HSE06 on r2SCAN geometries run on AlN (hexagonal, P63mc) with 2.78% Te occupancy on the N site (1.3×10²¹ cm⁻³), supercell with periodic neutral dopants, lattice constants from r2SCAN for the undoped host, m site, no spin-orbit (remark: not checked against measurements; the valence band edge is ill-defined) finished: theoretical centroid of the majority-spin Te p-derived in-gap level, measured from the valence band maximum = 0.63 eV, theoretical lowest energy of the majority-spin Te p-like state in the forbidden gap, measured from the valence-band maximum = 0.21 eV, theoretical top of the spin-majority Te p states within the gap relative to the valence band maximum = 1.10 eV, electron occupancy of the spin-up (majority) Te p level in the gap = 100 %, Te site projection of the spin-majority Te p-derived gap state = 44 %